At the r²SCAN+rVV10 level, the HfO₂(110) (Fm3̄m)/AlInAs₂(100) (P4̄m2) [zincblende (110)] interface shows a W_sep of 1.31 J/m2, a minimum distance across the interface d_min of 1.71 angstrom and an interface dipole potential of -2.57 eV.